formula & space group & system & theory & remark & result \\
\hline
Mo & Im-3m, cubic & substitutional Zn impurity (ZnMo) & DFT-PBEsol & this method missed its lab check & hydrostatic strain-induced shift in formation energy at ΔV/V = -1.5% -48 meV; hydrostatic strain-induced shift in formation energy at ΔV/V = +1.5% 41 meV; strain-induced change in formation energy, (110) biaxial strain of -2% -83 meV; strain-induced change in formation energy, (110) biaxial strain of +2% 48 meV; formation energy relative to the unstrained crystal at -1% strain under [100] uniaxial stress -21 meV; formation energy relative to the unstrained crystal at +1% strain under [100] uniaxial stress 8 meV \\
hydrogenated amorphous silicon carbide (a-SiC:H, 42 at.% H, Si40C44H60 cell) & - & reaction Si-C + H2 → Si-H + H-C of one molecule with one Si-C bond, at one 1.88 Å bond picked as typical, with the attacked Si bonded to 1 H and 3 C, and the leaving C to 2 H and 2 Si at angles of 108°, 111° and 112° to the bond & rev-vdW-DF2 on r2SCAN+rVV10 geometries & barely checked against measurements; the glass is a bond-switching model; other bonds change too; probably about 0.2 eV too low, to judge by coupled cluster on molecules & transition-state energy relative to the gas-phase molecule and pristine glass 2.75 eV; transition-state energy above the molecule's lowest state beside the bond 2.51 eV \\